Simulation summary

Hf$_4$O$_5$ (I4/m) by DFT-LDA → density of states within about 0.4 eV of the Fermi level 0.333 states/eV per atom
PdAu$_5$In$_2$ (Pbam), Zn$_{\mathrm{In}}$ defect, doped with 12.5% zinc by HSE06 hybrid DFT → density of states within about 0.4 eV of the Fermi level 0.278 states/eV per atom
monoclinic Ni2AuCuPb4 (P2/m, #10) by DFT (PBEsol) → density of states within about 0.4 eV of the Fermi level 0.536 states/eV per atom
rocksalt NbC by HSE06 hybrid DFT → density of states within about 0.4 eV of the Fermi level 0.294 states/eV per atom
Y$_2$Ir$_3$Si$_5$ (C2/c) by HSE06 hybrid DFT → density of states within about 0.4 eV of the Fermi level 0.288 states/eV per atom
MoN (P6$_3$/mmc) by MVS → density of states within about 0.4 eV of the Fermi level 0.423 states/eV per atom
ZrAgCu (P-6m2), Sc substituting for Zr, 1 in 12 by SG4 → density of states within about 0.4 eV of the Fermi level 0.673 states/eV per atom
TiNbW4N6 (Pmm2), S-for-N substitution (S_N) (site 1 of 4), 1 in 12 by DFT (PBEsol) → density of states within about 0.4 eV of the Fermi level 0.426 states/eV per atom
Nb$_{14}$WZn (P4/mmm), neutral V$_{\mathrm{Nb}}$ defect (site 2 of 5), supercell of 32 atoms by DFT (PBEsol) → density of states within about 0.4 eV of the Fermi level 1.043 states/eV per atom
TiNbMoCo (F-43m) by r2SCAN meta-GGA → density of states within about 0.4 eV of the Fermi level 0.615 states/eV per atom, spin polarisation near the Fermi level 10.50 %, largest spin moment on one atom 1.129 μB
TaWMoP$_3$ (R3) by r2SCAN+SOC → density of states within about 0.4 eV of the Fermi level 0.437 states/eV per atom
ordered Sr$_{0.7}$Ca$_{0.3}$ (P-1), Y$_{\mathrm{Sr}}$ defect (site 2 of 4), 1 of 21 replaced by DFT (PBEsol) → density of states within about 0.4 eV of the Fermi level 1.423 states/eV per atom
Ti2AlC MAX phase (P63/mmc), Mg substituting for Ti, 1 in 16 by HSE06 hybrid DFT → density of states within about 0.4 eV of the Fermi level 0.288 states/eV per atom
La$_2$RhPt$_3$Si$_4$ (C222), Sc$_{\mathrm{La}}$ defect, 1 of 6 replaced by HSE12 → density of states within about 0.4 eV of the Fermi level 0.346 states/eV per atom
BaLaPt$_8$B$_2$ (P6/mmm) by DFT (PBEsol) → density of states within about 0.4 eV of the Fermi level 0.434 states/eV per atom
Cu$_5$Si$_2$S$_7$ (P1), Zn$_{\mathrm{Si}}$ defect, 1 of 4 replaced by HSE06 hybrid DFT → density of states within about 0.4 eV of the Fermi level 0.349 states/eV per atom
Ti4Pd4Au3 (I4/mmm) by r2SCAN meta-GGA → density of states within about 0.4 eV of the Fermi level 0.629 states/eV per atom
Pt$_5$Ni$_3$Ge$_7$Si (Pm) by rev-vdW-DF2 → density of states within about 0.4 eV of the Fermi level 0.321 states/eV per atom
Sc6In2O (Fm-3m), Si substituting for In, 1 in 8 by r2SCAN meta-GGA → density of states within about 0.4 eV of the Fermi level 1.012 states/eV per atom
β-Ti$_3$Au, Pt$_{\mathrm{Ti}}$ defect, 1 of 24 replaced by AM05 → density of states within about 0.4 eV of the Fermi level 1.070 states/eV per atom
Y$_8$GaAl$_2$ (P-1), neutral Y$_{\mathrm{i}}$ defect, supercell of 33 atoms by r2SCAN meta-GGA → density of states within about 0.4 eV of the Fermi level 0.905 states/eV per atom
Zr$_3$Ag (Pm-3n) by DFT (PBEsol) → density of states within about 0.4 eV of the Fermi level 1.139 states/eV per atom
NbSe$_2$ (P6$_3$/mmc), Ir$_{\mathrm{Nb}}$ defect (site 2 of 2), 1 of 12 replaced by MS-PBEl → density of states within about 0.4 eV of the Fermi level 0.577 states/eV per atom
TiRh$_5$ (Cmmm) by DFT (PBEsol) → density of states within about 0.4 eV of the Fermi level 1.021 states/eV per atom
ordered HfS$_{0.6}$SeTe$_{0.4}$ (P3m1), I$_{\mathrm{Se}}$ defect (site 2 of 5), 1 of 15 replaced by HSE03 → density of states within about 0.4 eV of the Fermi level 0.195 states/eV per atom
La6ZnIn5 (Cmmm) by DFT (PBEsol) → density of states within about 0.4 eV of the Fermi level 0.814 states/eV per atom
Zr$_2$PtPdAlGa (Amm2) by r2SCAN+SOC → density of states within about 0.4 eV of the Fermi level 0.578 states/eV per atom
Sc$_2$ZrAl$_6$ (P6/mmm) by HSE06 hybrid DFT → density of states within about 0.4 eV of the Fermi level 0.298 states/eV per atom
Sr$_2$NiCuSb$_2$ (P-6m2), neutral V$_{\mathrm{Ni}}$ defect, supercell of 24 atoms by BEEF-vdW (remark: doubtful) → density of states within about 0.4 eV of the Fermi level 0.509 states/eV per atom
Ta$_4$TiNb$_4$ (Fmmm) by DFT (PBEsol) → density of states within about 0.4 eV of the Fermi level 1.437 states/eV per atom, highest zone-centre vibration of the computed cell 197.6 cm⁻¹, energy of mixing from Ta5Nb4 and Ti5Nb4 in the Fmmm structure 10.35 meV/atom
WZnAl$_2$ (I-4m2), Ta$_{\mathrm{W}}$ defect, 1 of 9 replaced by DFT (PBEsol) → density of states within about 0.4 eV of the Fermi level 0.226 states/eV per atom
Cu$_3$Au$_5$In (Imm2) by HISS → density of states within about 0.4 eV of the Fermi level 0.241 states/eV per atom, energy of mixing from Cu8In and Au8In in the I4/mmm structure -43.01 meV/atom